First-principles data

We ran r2SCAN+rVV10 on Y2MgTe4 (C2/m) and found that its largest phonon frequency in the Brillouin zone is 261 1/cm, its maximum ω$_{LO}$(Γ) is 261 1/cm, its ⟨ω$_{ph}$⟩ is 121 1/cm, its Debye temperature from the first moment of the phonon density of states is 231 K, its width of the largest phonon bandgap is 0 1/cm and its vibrational energy at 0 K is 22.4 meV per atom.
When trigonal RhSrSbO$_6$ (P312) is calculated with DFT-r2SCAN (remark: has imaginary modes; may be too low, without LO-TO splitting), the largest phonon frequency in the Brillouin zone is 680 1/cm.
When monoclinic Sr$_2$Ge$_3$O$_8$ (C2/m) is calculated with DFT-r2SCAN, the largest phonon frequency in the Brillouin zone is 737 1/cm, the maximum ω$_{LO}$(Γ) is 737 1/cm, the ⟨ω$_{ph}$⟩ is 374 1/cm, the Debye temperature from the first moment of the phonon density of states is 718 K, the width of the largest phonon bandgap is 0 1/cm and the vibrational energy at 0 K is 69.6 meV per atom.
We ran r2SCAN+U on monoclinic Ni$_2$P$_5$O$_{15}$ (P2/c) (remark: may be too low, without LO-TO splitting) and found that its largest phonon frequency in the Brillouin zone is 1277 1/cm.
We ran r2SCAN+U on MnHf(AsO4)2 (I-4m2) and found that its largest phonon frequency in the Brillouin zone is 959 1/cm, its maximum ω$_{LO}$(Γ) is 930 1/cm, its ⟨ω$_{ph}$⟩ is 397 1/cm, its Debye temperature from the first moment of the phonon density of states is 762 K, its width of the largest phonon bandgap is 230 1/cm and its vibrational energy at 0 K is 73.9 meV per atom.
We ran DFT-r2SCAN on monoclinic SrBiO$_5$N (Cm) and found that its largest phonon frequency in the Brillouin zone is 1490 1/cm, its maximum ω$_{LO}$(Γ) is 1490 1/cm, its ⟨ω$_{ph}$⟩ is 417 1/cm, its Debye temperature from the first moment of the phonon density of states is 799 K, its width of the largest phonon bandgap is 265 1/cm and its vibrational energy at 0 K is 77.5 meV per atom.
When tetragonal Al$_8$Cu$_4$Ca (I4/mmm) is calculated with DFT-r2SCAN, the largest phonon frequency in the Brillouin zone is 381 1/cm, the ⟨ω$_{ph}$⟩ is 221 1/cm, the Debye temperature from the first moment of the phonon density of states is 424 K, the width of the largest phonon bandgap is 0 1/cm, the vibrational energy at 0 K is 41.1 meV per atom and the isochoric specific heat capacity (298 K) is 0.573 J g⁻¹ K⁻¹.
When Ba4In2Te2S5 (P4/mbm) is calculated with r2SCAN+rVV10, the largest phonon frequency in the Brillouin zone is 359 1/cm, the maximum ω$_{LO}$(Γ) is 359 1/cm, the ⟨ω$_{ph}$⟩ is 137 1/cm, the Debye temperature from the first moment of the phonon density of states is 263 K, the width of the largest phonon bandgap is 80 1/cm and the vibrational energy at 0 K is 25.5 meV per atom.